{"compound": "MgZn7Se8", "space_group": "F-43m", "system": "Rh on Mg's site, an ordered alloy", "method": "DD-RSH-CAM", "distance from the Rh atom to its nearest neighbour, Se (charge +1) [Å]": 2.41, "displacement of the Rh atom from the lattice site (charge +1) [Å]": 0.04, "distance from the Rh atom to its nearest neighbour, Se (charge 0) [Å]": 2.49, "displacement of the Rh atom from the lattice site (charge 0) [Å]": 0.01, "distance from the Rh atom to its nearest neighbour, Se (charge -1) [Å]": 2.51, "displacement of the Rh atom from the lattice site (charge -1) [Å]": 0.24}